Simulation summary

* Mg3CrN4 (space group Pmn21), at 300 K: DFT (r2SCAN) cubic forces at classical thermal displacements percent of harmonic 14, four phonon percent of heat carrying phonons scattering 3, tunnelling percent of conductivity 1
* rhombohedral antimony: r2SCAN+rVV10 thermal pressure at 300 K (a) 1.4 MPa/K, thermal pressure at 300 K (b) 1.4 MPa/K, thermal pressure at 300 K (c) 1.2 MPa/K
* K5La4Si4O16F (space group I-4): DFT (r2SCAN) energy of formation -3.19 eV/atom
* anti-CdI2-type tantalum hemicarbide: DFT (r2SCAN) rms displacement at 298 K (Ta, c) 0.046 Å, rms displacement at 298 K (Ta, perpendicular to c) 0.048 Å, rms displacement at 298 K (C, c) 0.059 Å, rms displacement at 298 K (C, perpendicular to c) 0.056 Å
* Cs3ZnBr5 (space group I4/mcm): r2SCAN+rVV10 (remark: without LO-TO splitting) top optical phonon 220 cm-1
* 3R beta-copper(I) thiocyanate, holes: r2SCAN+SOC Seebeck coefficient at 900 K (doping 1e+18 per cm³) 702 μV/K, Seebeck coefficient at 900 K (doping 1e+19 per cm³) 504 μV/K, Seebeck coefficient at 900 K (doping 1e+20 per cm³) 308 μV/K, Seebeck coefficient at 900 K (doping 1e+21 per cm³) 132 μV/K
* kyanite (Al2SiO5), electrons: r2SCAN+SOC highest power factor over relaxation time (300 K) 2.7 ×10¹⁰ W/(m K² s), highest power factor over relaxation time (600 K) 7.5 ×10¹⁰ W/(m K² s), highest power factor over relaxation time (900 K) 14 ×10¹⁰ W/(m K² s)
* ScVO2(SeO3)2 (space group P21/c): DFT (r2SCAN) strongest infrared line 613 cm-1, strongest infrared line's intensity 1581 km/mol, total infrared intensity 11361 km/mol, highest polar longitudinal frequency 990 cm-1
* MnCu4Sn (space group F-43m): DFT (PBEsol) phonon-limited resistivity at 300 K 18.0 μΩ cm
* wurtzite GaP (space group P63mc), holes: HSE06+SOC highest power factor over relaxation time (with a coefficient of at least 100 microvolt per K, 600 K) 20 ×10¹⁰ W/(m K² s)
* Mg2Ge3O8 (space group C2/m), holes: r2SCAN+SOC Seebeck coefficient at 900 K (doping 1e+18 per cm³) 887 μV/K, Seebeck coefficient at 900 K (doping 1e+19 per cm³) 688 μV/K, Seebeck coefficient at 900 K (doping 1e+20 per cm³) 490 μV/K, Seebeck coefficient at 900 K (doping 1e+21 per cm³) 291 μV/K
* Ca4Sb2S (space group I-42d): hybrid DFT (HSE06) electronic permittivity 7.80, refractive index 2.79, birefringence 0.063, reflectance below the gap 0.223, electronic polarisability 32.3 Å³ per formula unit